Compound	Case	Method	Remark	Work function [eV]
ZrVSe$_2$Te$_2$	freestanding sheet	LDA	doubtful	4.94
ZrSeTe	freestanding sheet	PBEsol	-	4.96
TiSeTe	freestanding sheet	PBEsol	doubtful	5.10
WTaTe4	sheet, -0.75% biaxial strain in its plane	PBE	-	4.74
TaSnS3Se	sheet, +4% biaxial strain in its plane	PBE	-	5.56
ZrSnSe$_4$	freestanding sheet, +0.5% uniaxial strain in its plane, at right angles to a shortest lattice vector	PBE	-	5.82
Ga$_2$Te$_2$S	freestanding sheet, on the lattice of In2Te2S	HSEsol	doubtful: this k-mesh is coarse for a metal	5.84
TiSSe	freestanding sheet	PBEsol	-	5.48